Calculated properties

the copper beryllium gallium selenide CuBe2GaSe4 (No. 121) was studied in BSE on r²SCAN, where its Be K-edge linear dichroism equals 4.80 Mb and its E_CBM − E_peak for the first Be K-edge XANES peak (BSE) equals 0.2 eV. RbBe2(BO3)F2 (No. 155) was studied in BSE on r²SCAN, where its Be K-edge linear dichroism equals 7.17 Mb and its E_CBM − E_peak for the first Be K-edge XANES peak (BSE) equals -0.9 eV. Within BSE on r²SCAN, the copper beryllium gallium telluride CuBe2GaTe4 (No. 121) is found to have a Be K-edge linear dichroism of 5.30 Mb and an E_CBM − E_peak for the first Be K-edge XANES peak (BSE) of -0.4 eV. the beryllium zinc tin arsenide BeZnSn2As4 (No. 82) was studied in BSE on r²SCAN, where its Be K-edge linear dichroism equals 2.41 Mb and its E_CBM − E_peak for the first Be K-edge XANES peak (BSE) equals -0.3 eV.